First-principles data

NbAlF5 (Immm) by mBEEF (remark: doubtful: it includes the strain energy of another functional's geometry) => formation energy per atom -2.86 eV per atom